NiB (P42/nmc) by r2SCAN meta-GGA => density ρ 7.30 g/cm^3, formation energy with respect to competing phases 10 meV per atom, energy of cohesion 5.66 eV atom⁻¹, density of states at the Fermi level 0.33 per eV per atom [measured: NiB (CrB type, Cmcm): density = 7.13 g/cm³]